Simulation summary

formula; case; theory; remark; thermodynamically stable charge state across the entire band gap of Si [e]
a Si dangling bond (backed by three Si) with added H near the interface of nitrided SiO2 on Si(001); 1.4 Å into the Si from interface 1; r²SCAN; "one site in one model; shallow levels aren't counted; a lower structure may be missing"; 0.00